| crystal | space group | system | functional | remark | result | measured |
|---|---|---|---|---|---|---|
| Zr2CdAu | P21/m | - | DFT-PBEsol | - | density of states within about 0.4 eV of the Fermi energy 0.655 states/eV per atom | - |
| Ba2SeTe | R-3m | (11-20) surface, 19.0 Å film | HSEsol | - | ionization potential (IP) 4.44 eV | - |
| Hf3Pd5 | P4/mmm | (110) surface, 12.0 Å film | WC | doubtful: it includes the strain energy of another functional's geometry | surface energy per unit area 1.82 J m-2 | - |
| Mn2Pd3 | I4/mmm | - | OFR2 | not the ground state | density of states within about 0.4 eV of the Fermi energy 0.471 states/eV per atom; spin polarisation of the electronic states near the Fermi level -22.10 %; maximum local spin moment 4.013 μB | Mn0.80Pd1.20 (alloy, CuAuI type, P4/mmm): ordered moment = 4.2 μB (for Mn, 298 K, neutron diffraction) |
| copper trifluoride (CuF3) | C2/m | two-dimensional structure, 1 layer | rVV10 | - | magnetic moment per atom 0.50 μ_B/atom | - |
| alpha-dimagnesium tricarbide | - | - | HISS | - | theoretical smallest direct gap 3.889 eV | - |
| Pt2PdIn4 | R-3m | (10-11) surface, 10.8 Å film | DFT (r2SCAN) | - | mean nearest-neighbour distance 2.702 Å; extent of the slab's atomic coordinates along the surface normal 8.983 Å; minimum atomic pair distance r_min 2.669 Å | - |
| RuCoNi2Al4 | P4/mmm | In substituting for Ru, 1 in 4 | OFR2 | - | density of states within about 0.4 eV of the Fermi energy 0.434 states/eV per atom; spin polarisation of the electronic states near the Fermi level -4.80 %; net spin magnetic moment per cell 3.425 μB; maximum local spin moment 0.838 μB | - |